{"formula": "MoMn(010)", "sg": "No. 65", "case": "8.5 Å thick film", "xc": "DFT (PBE)", "work function Φ [eV]": 4.23}
{"formula": "Ti4Al2CN(10-10)", "sg": "No. 164", "case": "13.0 Å thick film", "xc": "DFT (PBEsol)", "work function Φ [eV]": 3.80}
{"formula": "LiZn", "sg": "Fd-3m", "case": "(001) surface, 5.9 Å film", "xc": "DFT-LDA", "work function Φ [eV]": 3.43}
{"formula": "molybdenum phosphide(11-20)", "sg": "No. 187", "case": "8.0 Å thick film", "xc": "revPBE", "work function Φ [eV]": 4.50}
{"formula": "NbSSe", "case": "freestanding sheet", "xc": "r2SCAN meta-GGA", "remark": "doubtful", "work function Φ [eV]": 5.80}
{"formula": "TiNbSi4(110)", "sg": "No. 22", "case": "6.3 Å thick film", "xc": "DFT (PBE)", "work function Φ [eV]": 4.16}
{"formula": "Ta2VN3(10-11)", "sg": "No. 189", "case": "9.6 Å thick film", "xc": "DFT (PBE)", "work function Φ [eV]": 3.84}
{"formula": "Tc", "case": "(0001) film, about 9 Å thick, with Re for the outermost Tc", "xc": "DFT-LDA", "work function Φ [eV]": 5.35}
{"formula": "ZrTa3C4", "sg": "P21/m", "case": "(010) surface, 8.0 Å film", "xc": "DFT (PBE)", "work function Φ [eV]": 3.72}
{"formula": "TiSi", "case": "(100) film, about 13 Å thick", "xc": "DFT (PBE)", "work function Φ [eV]": 2.91}
{"formula": "rubidium graphite(10-10)", "sg": "No. 191", "case": "17.1 Å thick film", "xc": "DFT-LDA", "work function Φ [eV]": 3.29}
{"formula": "CoFe", "sg": "R-3m", "case": "(10-10) surface, 5.0 Å film", "xc": "DFT (PBEsol)", "work function Φ [eV]": 4.61}
{"formula": "B2 CoTi(110)", "case": "12.7 Å thick film", "xc": "vdW-DF2", "work function Φ [eV]": 3.75}
{"formula": "GaAl5", "sg": "C2/m", "case": "(100) surface, 18.1 Å film", "xc": "PBE+rVV10L", "work function Φ [eV]": 4.28}
{"formula": "alpha-molybdenum disilicide(001)", "case": "3.9 Å thick film", "xc": "DFT (PBE)", "work function Φ [eV]": 4.42, "expt.": "MoSi2 (I4/mmm): work function 4.5 eV"}
{"formula": "niobium carbide(110)", "sg": "No. 216", "case": "8.6 Å thick film", "xc": "PW91", "work function Φ [eV]": 4.00, "expt.": "NbC (Fm-3m): work function 3.8 eV"}
{"formula": "GeBiSbSe4", "sg": "No. 160", "case": "freestanding sheet, 1 monolayer", "xc": "DFT-LDA", "remark": "doubtful", "work function Φ [eV]": 5.81}
{"formula": "NbMo", "case": "(100)-oriented slab, approx. thickness 8 Å, Re instead of the outermost Mo", "xc": "RPBE", "work function Φ [eV]": 3.73}
{"formula": "lead", "case": "(0001)-oriented slab, approx. thickness 12 Å, Li instead of the outermost Pb", "xc": "DFT (PBE)", "work function Φ [eV]": 3.19}
{"formula": "CoPd2Ni", "sg": "Pmm2", "case": "(110) surface, 6.4 Å film", "xc": "WC", "work function Φ [eV]": 5.04}
{"formula": "TiMo2", "sg": "Fmmm", "case": "(010) surface, 9.1 Å film", "xc": "r2SCAN+rVV10", "work function Φ [eV]": 4.68}
{"formula": "1T-PtSSe", "case": "freestanding sheet, number of layers: 5", "xc": "PBE+D3(BJ)", "work function Φ [eV]": 4.38}
{"formula": "In2GaAsSb2", "sg": "Imm2", "case": "(010) surface, 11.4 Å film", "xc": "DFT (PBEsol)", "work function Φ [eV]": 4.21}
{"formula": "HfWN2(11-20)", "sg": "No. 187", "case": "5.8 Å thick film", "xc": "DFT-LDA", "work function Φ [eV]": 4.33}